Calculated properties

DFT (r2SCAN) run on (010)-oriented monoclinic Zn3SeTe2 surface [Cc], 18.8 Å thick film finished: ionization energy = 5.50 eV
WC run on (110)-oriented triclinic Pb7S5Se2 surface [P-1], 8.2 Å thick film finished: ionization energy = 4.70 eV